Simulation summary

Q: What does HSE06 on r2SCAN geometries give for an O atom (bonded to 2 In, 1 Ga and 1 Zn; 3.02 Å from the defect) at an O vacancy (charge 0; the missing O was bonded to 2 In and 1 Ga; nearest metals Ga at 1.1 Å, In at 2.0 Å, In at 3.0 Å, Zn at 3.2 Å and In at 3.6 Å) in amorphous InGaZnO4 (cooled at 270 K/ps) (remark: such values missed their lab check; a learned potential made the glass; includes a lasting rearrangement of the glass)?
A: The ¹⁷O quadrupole coupling constant (C_Q) is 2.88 MHz.

Task: estimate the HSE06 on r2SCAN geometries result for an O atom (bonded to 2 In, 1 Ga and 1 Zn; to 2 In and 1 Ga without the defect; 3.23 Å from the defect) at interstitial H (charge -1; as a hydroxyl; nearest metals Ga at 2.4 Å, In at 2.6 Å, Zn at 2.7 Å, In at 2.7 Å and In at 2.9 Å) in amorphous In-Ga-Zn-O (In:Ga:Zn = 3:1:2) (remark: such values missed their lab check; a learned potential made the glass; metals trap two of the electrons, and in HSE06 such forms are almost never as stable as charge +1; includes a lasting rearrangement of the glass).
Answer: ¹⁷O quadrupole coupling constant (C_Q) 3.83 MHz

Task: estimate the r2SCAN with semicore states result for an O atom (bonded to 4 In at 2.18 to 2.59 Å) in amorphous In-Ga oxide (In:Ga = 3:1) (defect-free, quenched sample 3) (remark: such values missed their lab check; a learned potential made the glass; the sign means little, as η is near 1).
Answer: ¹⁷O quadrupole coupling constant (C_Q) 2.07 MHz

Task: estimate the HSE06 on r2SCAN geometries result for an O atom (bonded to 3 In and 1 Zn; to 3 In without the defect; 3.87 Å from the defect) at interstitial H (charge +1; as a hydroxyl; nearest metals Zn at 2.4 Å, In at 2.6 Å, Ga at 2.6 Å, In at 2.8 Å and In at 3.1 Å) in amorphous In-Ga-Zn-O (In:Ga:Zn = 5:1:3) (remark: such values missed their lab check; a learned potential made the glass; the sign means little, as η is near 1).
Answer: ¹⁷O quadrupole coupling constant (C_Q) -2.75 MHz

Q: What does r2SCAN give for an O atom (bonded to 4 Zn; 3.67 Å from the defect) at interstitial H (charge -1; as a hydroxyl; nearest metals Zn at 2.4 Å, Ga at 2.5 Å, Zn at 2.5 Å, Zn at 2.5 Å and Ga at 3.0 Å) in amorphous gallium zinc oxide with an atomic Ga:Zn ratio of 1:2 (remark: such values missed their lab check; a learned potential made the glass; metals trap two of the electrons, and in HSE06 such forms are almost never as stable as charge +1; the sign means little, as η is near 1)?
A: The ¹⁷O quadrupole coupling constant (C_Q) is -2.49 MHz and the asymmetry parameter η of the electric field gradient tensor is 0.98.

Q: What does HSE06 on r2SCAN geometries give for an O atom (bonded to 1 In and 3 Zn; 3.88 Å from the defect) at an O vacancy (charge +2; the missing O was bonded to 3 In and 2 Zn; nearest metals Zn at 2.2 Å, In at 2.4 Å, In at 2.4 Å, Zn at 2.4 Å and In at 2.6 Å) in amorphous indium zinc oxide with an atomic In:Zn ratio of 1:2 (remark: such values missed their lab check; a learned potential made the glass)?
A: The ¹⁷O quadrupole coupling constant (C_Q) is -3.24 MHz.

Q: What does LAK on r2SCAN geometries give for an O atom (bonded to 2 In and 1 Ga; to 3 In and 1 Ga without the defect; 2.47 Å from the defect) at an O vacancy (charge +2; the missing O was bonded to 2 In and 1 Zn; nearest metals In at 2.5 Å, In at 2.5 Å, Zn at 2.6 Å, Ga at 2.7 Å and Ga at 3.4 Å) in amorphous In-Ga-Zn-O (In:Ga:Zn = 2:1:1) (remark: such values missed their lab check; a learned potential made the glass)?
A: The ¹⁷O quadrupole coupling constant (C_Q) is 4.05 MHz.

Task: estimate the r2SCAN result for an O atom (bonded to 1 Ga and 3 Zn; 3.73 Å from the defect) at an O vacancy (charge +2; the missing O was bonded to 2 In, 1 Ga and 1 Zn; nearest metals Ga at 2.0 Å, In at 2.1 Å, In at 2.5 Å, Zn at 2.6 Å and Zn at 3.2 Å) in amorphous In-Ga-Zn-O (In:Ga:Zn = 4:2:3) (remark: such values missed their lab check; a learned potential made the glass).
Answer: ¹⁷O quadrupole coupling constant (C_Q) 3.48 MHz and asymmetry parameter η of the electric field gradient tensor 0.77

Task: estimate the HSE06 on r2SCAN geometries result for an O atom (bonded to 3 In and 1 Ga; 3.30 Å from the defect) at interstitial H (charge -1; as H on metal; nearest metals Zn at 1.7 Å, Ga at 1.9 Å, Zn at 2.6 Å, Ga at 2.9 Å and In at 3.0 Å) in amorphous In-Ga-Zn-O (In:Ga:Zn = 1:2:1) (remark: such values missed their lab check; a learned potential made the glass; usually not the lowest form at this charge; includes a lasting rearrangement of the glass).
Answer: ¹⁷O quadrupole coupling constant (C_Q) -3.20 MHz

Q: What does HSE06 on r2SCAN geometries give for an O atom (bonded to 4 In; 2.65 Å from the defect) at interstitial H (charge -1; as a hydroxyl; nearest metals Zn at 2.0 Å, In at 2.4 Å, In at 2.7 Å, In at 2.7 Å and In at 3.0 Å) in amorphous indium zinc oxide with an atomic In:Zn ratio of 1:1 (remark: such values missed their lab check; a learned potential made the glass; metals trap two of the electrons, and in HSE06 such forms are almost never as stable as charge +1)?
A: The ¹⁷O quadrupole coupling constant (C_Q) is 2.56 MHz.

Task: estimate the LAK on r2SCAN geometries result for an O atom (bonded to 1 In and 3 Zn at 1.94 to 2.15 Å) in amorphous indium zinc oxide with an atomic In:Zn ratio of 1:3 (sample 4, generated by quenching, no defect introduced) (remark: such values missed their lab check; a learned potential made the glass).
Answer: ¹⁷O quadrupole coupling constant (C_Q) -2.29 MHz

Q: What does HSE06 on r2SCAN geometries give for an O atom (bonded to 4 Zn at 1.93 to 2.04 Å) in amorphous In-Ga-Zn-O (In:Ga:Zn = 1:1:4) (sample 4, generated by quenching, no defect introduced) (remark: such values missed their lab check; a learned potential made the glass; the sign means little, as η is near 1)?
A: The ¹⁷O quadrupole coupling constant (C_Q) is 2.21 MHz.

Q: What does HSE06 on r2SCAN geometries give for an O atom (bonded to 2 Ga and 1 Zn; to 2 Ga and 2 Zn without the defect; 2.87 Å from the defect) at an O vacancy holding one H (charge -1; as H on metal; the missing O was bonded to 1 In, 1 Ga and 1 Zn; nearest metals Ga at 2.1 Å, Zn at 2.3 Å, Zn at 3.1 Å, In at 3.4 Å and Zn at 3.5 Å) in amorphous In-Ga-Zn-O (In:Ga:Zn = 1:3:6) (remark: such values missed their lab check; a learned potential made the glass; it may ionize in a larger cell; metals trap two of the electrons, and in HSE06 such forms are almost never as stable as charge +1)?
A: The ¹⁷O quadrupole coupling constant (C_Q) is 4.37 MHz.

Q: What does HSE06 on r2SCAN geometries give for an O atom (bonded to 4 In; 3.40 Å from the defect) at interstitial H (charge -1; as a hydroxyl; nearest metals In at 2.6 Å, In at 2.6 Å, In at 2.8 Å, In at 2.9 Å and In at 3.0 Å) in amorphous In2O3 (remark: such values missed their lab check; a learned potential made the glass; it may ionize in a larger cell; metals trap two of the electrons, and in HSE06 such forms are almost never as stable as charge +1; includes a lasting rearrangement of the glass)?
A: The ¹⁷O quadrupole coupling constant (C_Q) is 2.81 MHz.

Task: estimate the r2SCAN with semicore states result for an O atom (bonded to 1 In, 1 Ga and 1 Zn at 1.84 to 2.17 Å) (the lower in coupling of 2 such) in amorphous In-Ga-Zn-O (In:Ga:Zn = 1:1:2) (sample 1, generated by quenching, no defect introduced) (remark: such values missed their lab check; a learned potential made the glass).
Answer: ¹⁷O quadrupole coupling constant (C_Q) 4.71 MHz

Q: What does r2SCAN give for an O atom (bonded to 3 In and 1 Zn; 2.83 Å from the defect) at an O vacancy (charge +2; the missing O was bonded to 4 In; nearest metals In at 2.3 Å, In at 2.5 Å, In at 2.6 Å, In at 2.7 Å and Zn at 3.2 Å) in amorphous indium zinc oxide with an atomic In:Zn ratio of 5:1 (remark: such values missed their lab check; a learned potential made the glass; the sign means little, as η is near 1)?
A: The ¹⁷O quadrupole coupling constant (C_Q) is 2.77 MHz and the asymmetry parameter η of the electric field gradient tensor is 0.97.

Task: estimate the HSE06 on r2SCAN geometries result for an O atom (bonded to 1 In and 3 Zn; 2.60 Å from the defect) at interstitial H (charge -1; as H on metal; nearest metals Zn at 1.7 Å, Ga at 1.7 Å, Zn at 2.3 Å, Zn at 2.7 Å and Ga at 3.1 Å) in amorphous In-Ga-Zn-O (In:Ga:Zn = 4:1:1) (remark: such values missed their lab check; a learned potential made the glass; usually not the lowest form at this charge).
Answer: ¹⁷O quadrupole coupling constant (C_Q) 2.25 MHz

Task: estimate the LAK on r2SCAN geometries result for an O atom (bonded to 2 In and 2 Zn; 2.88 Å from the defect) at interstitial H (charge +1; as a hydroxyl; nearest metals Zn at 2.5 Å, Zn at 2.6 Å, In at 2.6 Å, In at 2.6 Å and In at 2.8 Å) in amorphous In-Ga-Zn-O (In:Ga:Zn = 5:1:6) (remark: such values missed their lab check; a learned potential made the glass).
Answer: ¹⁷O quadrupole coupling constant (C_Q) 1.79 MHz

Q: What does r2SCAN give for an O atom (bonded to 3 Ga; 3.00 Å from the defect) at interstitial H (charge -1; as a hydroxyl; nearest metals Ga at 2.4 Å, Ga at 2.7 Å, In at 2.7 Å, Ga at 2.9 Å and Ga at 3.6 Å) in amorphous indium gallium oxide with an atomic In:Ga ratio of 1:5 (remark: such values missed their lab check; a learned potential made the glass; metals trap two of the electrons, and in HSE06 such forms are almost never as stable as charge +1; includes a lasting rearrangement of the glass)?
A: The ¹⁷O quadrupole coupling constant (C_Q) is 5.38 MHz and the asymmetry parameter η of the electric field gradient tensor is 0.62.

Task: estimate the HSE06 on r2SCAN geometries result for an O atom (bonded to 2 In and 1 Ga; 3.16 Å from the defect) at an O vacancy holding one H (charge -1; as H on metal; the missing O was bonded to 3 In; nearest metals Ga at 1.6 Å, In at 2.1 Å, In at 2.1 Å, In at 2.2 Å and In at 3.9 Å) in amorphous In-Ga-Zn oxide (In:Ga:Zn = 10:1:1) (remark: such values missed their lab check; a learned potential made the glass; it may ionize in a larger cell; metals trap two of the electrons, and in HSE06 such forms are almost never as stable as charge +1).
Answer: ¹⁷O quadrupole coupling constant (C_Q) 6.71 MHz

Q: What does r2SCAN with semicore states give for an O atom (bonded to 1 In, 1 Ga and 2 Zn at 1.93 to 2.11 Å) in amorphous In-Ga-Zn-O (In:Ga:Zn = 2:1:2) (sample 3, generated by quenching, no defect introduced) (remark: such values missed their lab check; a learned potential made the glass)?
A: The ¹⁷O quadrupole coupling constant (C_Q) is 2.17 MHz.

Task: estimate the LAK on r2SCAN geometries result for an O atom (bonded to 2 In and 1 Zn; 3.55 Å from the defect) at interstitial H (charge +1; as a hydroxyl; nearest metals Zn at 2.5 Å, Zn at 2.6 Å, Ga at 2.7 Å, In at 2.7 Å and In at 2.9 Å) in amorphous In-Ga-Zn-O (In:Ga:Zn = 2:2:1) (remark: such values missed their lab check; a learned potential made the glass).
Answer: ¹⁷O quadrupole coupling constant (C_Q) 4.51 MHz

Q: What does r2SCAN give for an O atom (bonded to 1 In and 2 Ga; 3.56 Å from the defect) at an O vacancy (charge 0; the missing O was bonded to 4 In; nearest metals In at 1.7 Å, In at 2.1 Å, In at 2.5 Å, In at 2.6 Å and Ga at 3.8 Å) in amorphous In-Ga oxide (In:Ga = 1:1) (remark: such values missed their lab check; a learned potential made the glass; includes a lasting rearrangement of the glass)?
A: The ¹⁷O quadrupole coupling constant (C_Q) is 3.95 MHz and the asymmetry parameter η of the electric field gradient tensor is 0.36.

Task: estimate the r2SCAN result for an O atom (bonded to 4 In; 2.49 Å from the defect) at an O vacancy (charge +2; the missing O was bonded to 4 In; nearest metals In at 2.3 Å, In at 2.4 Å, In at 2.5 Å, In at 2.6 Å and In at 3.6 Å) in amorphous In-Ga-Zn-O (In:Ga:Zn = 3:1:1) (remark: such values missed their lab check; a learned potential made the glass).
Answer: ¹⁷O quadrupole coupling constant (C_Q) -1.45 MHz and asymmetry parameter η of the electric field gradient tensor 0.71